Simulation summary

Formula & Space group & System & Functional & Remark & Result \\
\hline
V2AlC & R3m & (11-20) surface, 7.2 Å film & PET-MAD-S 1.6 (machine-learned potential) & - & surface energy 2.90 J/m2 \\
YUO4 & I41/amd & - & HSE12s & - & largest spin moment on one atom 0.886 μB \\
Ba2SrMg & P4/mmm & (110) surface, 12.2 Å film & r2SCAN+SOC & doubtful & density of states within about 0.2 eV of the Fermi level 1.279 states/eV per atom \\
Ca$_{2}$Nb$_{4}$Ir$_{3}$Pt & #38 & - & GGA-PBEsol & - & mean distance from Pt to its 5 nearest neighbours 2.602 Å \\
YSc$_{4}$AlN$_{6}$ & #10 & neutral vacancy on the N sublattice (V$_\text{N}$) (site 4 of 4), 24 atoms per supercell, pure elements as reference & HSE & doubtful: it includes the strain energy of another functional's geometry & formation energy 4.07 eV \\
HfMn$_{2}$P$_{2}$(100) surface & #139 & 3.8 Å slab & HSE & doubtful: it includes the strain energy of another functional's geometry & surface energy 0.04 J/m2 \\
ZrTa$_{2}$(10$\bar{1}$0) surface & #194 & 9.6 Å slab & r²SCAN & - & mean distance to the nearest neighbour 2.843 Å; distance between the film's outermost nuclei 7.921 Å; shortest distance between two atoms 2.597 Å \\
NiPd$_{5}$C$_{2}$ & #5 & - & r²SCAN & - & mean distance from Ni to its 2 nearest neighbours 1.861 Å; mean distance from Pd to its 2 nearest neighbours 2.068 Å \\